Simulation summary

[r²SCAN+rVV10] (0001)-oriented Y2ScO3(OH)Se surface (space group R-3m): semilocal ionisation energy = 3.00 eV, semilocal electron affinity = 0.58 eV
[r²SCAN+rVV10] TlHo3(AsO4)4 (space group P-4m2): bulk modulus = 147 GPa
[DFT-r2SCAN] Ta7N9 (space group C2/m): net magnetic moment = 0.0 μB per atom
[DFT-r2SCAN] X2-LSO (space group C2/c): bulk modulus = 110 GPa [lab value: bulk modulus = 135 GPa]